{"formula": "MgCd3SeTe3", "sg": "#160", "xc": "SevenNet-0 (machine-learned potential)", "energy of formation [eV per atom]": -0.64}
{"formula": "AuScTe2", "sg": "#122", "xc": "AM05", "energy of formation [eV per atom]": -0.53}